{"formula": "bare W(110) vs. a-SiO2 (4.1 OH/nm²)", "case": "initial uptake of MoCl5 after the inhibitor pentanenitrile (100 Pa; a layer with a one-molecule gap in each cell wherever it stays), precursor at 10 Pa", "xc": "transition-state theory on rev-vdW-DF2//r²SCAN+rVV10 (no better than guessing on published processes)", "remark": "this method missed its lab check on sticking probabilities; first steps on ideal surfaces, not a film's selectivity; one patch of a glass that a learned potential made; the slab has a lower form; this approach missed its lab check on selectivity; uptake on SiO2 may be too low; uptake on W(110) may be too high", "base-10 logarithm of the uptake rate on W(110) relative to SiO2 at 250 °C": 2.0, "base-10 logarithm of the uptake rate on W(110) relative to SiO2 at 400 °C": 2.5, "base-10 logarithm of the uptake rate on W(110) relative to SiO2 at 550 °C": 2.8}